Computed values

With HSE06, we obtain for a substitutional Cl impurity at the Br site (next to 3 Mn) in a sheet of PbMn₂Br₆ (1 of 18 replaced) an ionization potential of 7.52 eV.

Calculations on orthorhombic BaAuGe₂(001) surface (space group Cmcm) (film 4.5 angstroms in thickness) with PBEsol (remark: doubtful) yield a mean density of states in a window of roughly ±0.2 eV centred on EF of 0.665 states/eV per atom.

With r2SCAN, we obtain for the (010) surface of HgZnTe2 (space group Pna21) (8.9 Å film) an E_surf of 0.18 J m⁻².

Calculations on Hf3TaS4Se4 (space group Cm) with r²SCAN+D3(BJ) yield a lattice parameter a of 25.11 angstrom, a b-axis lattice constant of 3.613 angstrom and a c-axis lattice parameter of 6.274 angstrom.

With MACE-MPA-0 (machine-learned potential), we obtain for monoclinic Hf₂NiGe₂ (space group C2/m) a lowest optical phonon frequency at Γ (imaginary shown as negative) of 68.99 1/cm.

With PET-OMat-S (machine-learned potential), we obtain for Cu substituting for Hf (13-fold site) in Hf3Te2 (space group I4/mmm) (1 in 15) (remark: doubtful: it includes the strain energy of another functional's geometry) a substitutional energy of 1.44 eV.

Calculations on a substitutional Na impurity at the Sn site in D019 Ti₃Sn (space group P6₃/mmc) (1 of 6 replaced) with PBEsol yield a substitutional energy of 4.05 eV.

With HSE06, we obtain for a neutral Fe vacancy in monoclinic SrFeO₂Cl (space group C2/m) (30-atom simulation cell) (remark: not the ground state) a calculated largest Eg near the Fermi energy of 1.474 eV, a calculated E_LUMO − E_HOMO of 1.474 eV, a total spin magnetic moment of the cell of 22 μB and a maximum atom-resolved spin moment of 3.990 μB.

Calculations on a free-standing 2D crystal of tetragonal ThNAt (space group P4/nmm) (1L nanosheet) with MS0 yield an average electron effective mass of 0.55 m_0.

Calculations on the (100) surface of NpAl4 (space group Imma) (8.8 Å film) with PBEsol (remark: not the ground state; doubtful) yield a magnetic moment per atom of 0.83 μB per atom.

With PBEsol, we obtain for a substitutional Hg impurity at the Ga site (site 1 of 2) in monoclinic SrGa₄O₇ (space group C2/c) (1 of 8 replaced) a substitutional energy of 5.52 eV.

Calculations on orthorhombic MoW₂Pt₆Cu₃ (space group Cmmm) with PBEsol yield a cell volume per atom of 14.1 Å³ per atom.

With optB86b-vdW, we obtain for a substitutional Hg impurity at the Ga site (4-fold site) in tetragonal Sr₂ZnGa₃Al₄ (space group P-4m2) (1 of 12 replaced) a mean density of states in a window of roughly ±0.4 eV centred on EF of 0.269 states/eV per atom.

Calculations on monoclinic TiMoSi₄(001) surface (space group C2/m) (film 21.2 angstroms in thickness) with HSE03 yield a calculated energy band gap of 0.00 eV.

Calculations on a substitutional Lu impurity at the Sc site in tetragonal ScRuGa₅ (space group P4/mmm) (1 of 4 replaced) with PET-OMat-S (machine-learned potential) yield a substitutional energy of 0.01 eV.

With r2SCAN, we obtain for Fe substituting for Co (site 1 of 3) in Co7B3 (space group P63mc) (1 in 28) a mean density of states in a window of roughly ±0.4 eV centred on EF of 0.631 states/eV per atom, a spin polarization near EF of -52.98 %, a total spin magnetic moment of the cell of 38.86 μB and a maximum atom-resolved spin moment of 2.454 μB.

With PBEsol, we obtain for tetragonal Y₃CuZn₂(101) surface (space group P4/mmm) (film 6.6 angstroms in thickness) a calculated energy band gap of 0.00 eV.

With PBEsol, we obtain for a substitutional Sb impurity at the Cr site in tetragonal Ta₂Cr (space group I4/mmm) (1 of 9 replaced) a mean density of states in a window of roughly ±0.4 eV centred on EF of 0.927 states/eV per atom.

With PBEsol, we obtain for wurtzite boron phosphide an enthalpy of formation of -0.43 eV per atom. As measured, BP (cubic, F-43m) has a formation enthalpy of -115.5 kJ/mol, or -0.5985 eV/atom (298 K).

Calculations on rock-salt lead polonide(001) surface (film 16.4 angstroms in thickness) with LAK (remark: doubtful: it includes the strain energy of another functional's geometry) yield an E_surf of 0.17 J m⁻².

Calculations on a substitutional Al impurity at the Ge site (site 3 of 3) in rhombohedral ordered Sn₀.₂₅Ge₀.₇₅ (space group R-3m) (16.7% Al-doped) with OFR2 yield a mean density of states in a window of roughly ±0.4 eV centred on EF of 0.212 states/eV per atom.

Calculations on orthorhombic Ta₆WMo₅(001) surface (space group Immm) (film 13.5 angstroms in thickness) with r2SCAN yield a mean nearest-neighbor separation of 2.747 angstrom, a slab thickness between the outermost nuclei of 11.33 angstrom and a shortest interatomic distance of 2.708 angstrom.

With PBEsol+DMFT, we obtain for Co19PdB8P4 (space group C2/m) a largest long-lived d-shell local moment in the paramagnetic state of 0.386 μB and a maximum instantaneous local moment of a d shell of 1.472 μB.

With r2SCAN, we obtain for monoclinic Sc₂Ti₂Ir₃ (space group C2/m) a calculated energy band gap of 0.00 eV.

With PBEsol, we obtain for a neutral La vacancy (next to 4 Br and 2 Cl) in monoclinic ordered La₂Br₂.₅Cl₀.₅ (space group C2/m) (30-atom simulation cell) a mean density of states in a window of roughly ±0.4 eV centred on EF of 0.516 states/eV per atom.

Calculations on rhombohedral VW₈Mo₄ (space group R-3m) with PBEsol yield a lowest optical phonon frequency at Γ (imaginary shown as negative) of 81.83 1/cm.

With r2SCAN, we obtain for a neutral Sn vacancy in tetragonal BaMg₆Sn₂ (space group P4/mmm) (36-atom simulation cell) an avg. 1NN radial relaxation around the defect (+ outward, − inward) of -0.048 angstrom and a greatest distance moved by any host atom of 0.153 angstrom.

With vdW-DF-C09, we obtain for cubic Ba₂PoMnO₆(110) surface (space group Fm-3m) (film 8.7 angstroms in thickness) (remark: not the ground state) a magnetic moment per atom of 0.30 μB per atom.

With EV93, we obtain for hexagonal gadolinia(11-20) surface (space group P-3m1) (film 3.7 angstroms in thickness) a maximum atom-resolved spin moment of 6.746 μB.

Calculations on tetragonal CaRhSiN (space group P4/nmm) with r²SCAN+D3(BJ) yield a cell volume per atom of 15.4 Å³ per atom.

With HSE06, we obtain for a neutral N interstitial in tetragonal TaMo (space group P4mm) (24-atom simulation cell, Ta-rich chemical potentials) (remark: doubtful: it includes the strain energy of another functional's geometry) a formation energy E_f of -2.27 eV.

Calculations on Br substituting for P (site 2 of 5) in BeP2 (space group C2/c) (1 in 32) with r2SCAN yield a substitutional energy of 2.00 eV.